Computed values

Task: estimate the r2SCAN result for ordered Mg0.6Zn0.4S0.6Se0.4 (space group #160) ([1-100] axis strained uniaxially by -1.5%).
Answer: ΔE vs. the undeformed cell 1.079 meV per atom and uniaxial tensile stress (negative in compression) -0.999 GPa

Task: estimate the DD-RSH-CAM result for CaZrGeO5 (space group #15) (biaxially strained by -0.8% in the (001) plane).
Answer: calculated Eg^dir 7.513 eV

Q: What does LDA+U give for ordered Ni2Sn0.5Si0.5O4 (space group #216) (under 4 GPa)?
A: The net magnetic moment μ is 0.57 μB/atom.

Task: estimate the HSE06 result for PtIr2Si4 (space group #166) (under 3 GPa).
Answer: lowest Γ-point phonon frequency excluding acoustic modes (imaginary reported as negative) 60.75 cm⁻¹